Sc4AlN5 in R-3m, -0.5% uniaxial strain along [11-20]; GGA-PBE; V/N: 11 Å^3/atom
Cs2AgScF6 in Fm-3m, on the lattice of Cs2AgGaF6; GGA-PBEsol; G_Hill: 17.34 GPa; Hill Young's modulus E_H: 47.89 GPa; c11: 97.84 GPa; c12: 51.62 GPa; c44: 14.29 GPa
L12 NbRu3 in Pm-3m; GGA-PBE; V/N: 15 Å^3/atom
PdRu in P4/mmm; r²SCAN; enthalpy of formation: 0.3 eV per atom